{"formula": "monoclinic Ge5Si3", "sg": "No. 8", "case": "+1% biaxial strain in the (001) plane", "xc": "PBEsol", "energy relative to the unstrained cell [meV/atom]": 2.134, "mean in-plane stress, positive in tension [GPa]": 1.559}
{"formula": "trigonal Al4TeSeS2", "sg": "No. 156", "case": "+1.5% biaxial strain in the (0001) plane", "xc": "PBE+D3", "energy relative to the unstrained cell [meV/atom]": 3.747, "mean in-plane stress, positive in tension [GPa]": 1.571}
{"formula": "1T-hafnium diselenide", "sg": "No. 164", "case": "-0.5% biaxial strain in the (0001) plane", "xc": "CHGNet 0.3.0+D3(BJ) (machine-learned potential)", "energy relative to the unstrained cell [meV/atom]": 0.266, "mean in-plane stress, positive in tension [GPa]": -0.307}
{"formula": "monoclinic Cu2AuAsSe3S", "sg": "No. 8", "case": "+3% uniaxial strain along [001], other dimensions held", "xc": "PET-OMAD-S (machine-learned potential)", "energy relative to the unstrained cell [meV/atom]": 4.760, "uniaxial stress, positive in tension [GPa]": 2.318}
{"formula": "orthorhombic Al8P7As", "sg": "No. 25", "case": "+2% uniaxial strain along [010], other dimensions held", "xc": "GFN1-xTB (tight binding)", "energy relative to the unstrained cell [meV/atom]": 3.066, "uniaxial stress, positive in tension [GPa]": 2.166}
{"formula": "TiWO5", "sg": "Pmn21", "case": "+3.6% shear strain between [100] and [001]", "xc": "PET-OMat-S (machine-learned potential)", "energy relative to the unstrained cell [meV/atom]": 1.073, "shear stress [GPa]": 0.700}
{"formula": "trigonal ZnCdO2", "sg": "No. 156", "case": "+1.5% biaxial strain in the (10-10) plane, other dimensions held", "xc": "PBEsol+U", "energy relative to the unstrained cell [meV/atom]": 5.104, "mean in-plane stress, positive in tension [GPa]": 3.813}
{"formula": "MgZnSiO4", "sg": "C2/m", "case": "-2% uniaxial strain along [010]", "xc": "rigid-ion Morse (force field)", "energy relative to the unstrained cell [meV/atom]": 1.045, "uniaxial stress, positive in tension [GPa]": -1.654}
{"formula": "ScCu2InO4", "sg": "P-3m1", "case": "+2% uniaxial strain along [1-100], other dimensions held", "xc": "PBE", "energy relative to the unstrained cell [meV/atom]": 2.822, "uniaxial stress, positive in tension [GPa]": 3.479}
{"formula": "ScInAlN3", "sg": "P3m1", "case": "-1.5% biaxial strain in the (10-10) plane", "xc": "LDA", "remark": "doubtful", "energy relative to the unstrained cell [meV/atom]": 7.294}
{"formula": "Ga5AlP6", "sg": "P3m1", "case": "+1% biaxial strain in the (0001) plane, other dimensions held", "xc": "PET-OMat-S (machine-learned potential)", "energy relative to the unstrained cell [meV/atom]": 2.683, "mean in-plane stress, positive in tension [GPa]": 1.970}
{"formula": "alpha-Bi2SeO5", "case": "-4.5% biaxial strain in the (100) plane, other dimensions held", "xc": "r2SCAN+D3(BJ)", "energy relative to the unstrained cell [meV/atom]": 32.26, "mean in-plane stress, positive in tension [GPa]": -7.405}
{"formula": "rhombohedral LGSe", "sg": "No. 160", "case": "+3.6% shear strain between [1-100] and [0001]", "xc": "PBE", "energy relative to the unstrained cell [meV/atom]": 0.962, "shear stress [GPa]": 0.343}
{"formula": "CsScCl4", "sg": "P42/nmc", "case": "+2% biaxial strain in the (001) plane", "xc": "PET-MAD-S 1.6 (machine-learned potential)", "energy relative to the unstrained cell [meV/atom]": 1.619, "mean in-plane stress, positive in tension [GPa]": 0.312}
{"formula": "monoclinic Al2InN3", "sg": "No. 8", "case": "+1.2% biaxial strain in the (010) plane", "xc": "MACE-MPA-0 (machine-learned potential)", "energy relative to the unstrained cell [meV/atom]": 3.567, "mean in-plane stress, positive in tension [GPa]": 3.969}
{"formula": "Tl2MnCoBr6", "sg": "P-3m1", "case": "+0.75% biaxial strain in the (0001) plane", "xc": "PET-OMat-S (machine-learned potential)", "energy relative to the unstrained cell [meV/atom]": 0.320, "mean in-plane stress, positive in tension [GPa]": 0.216}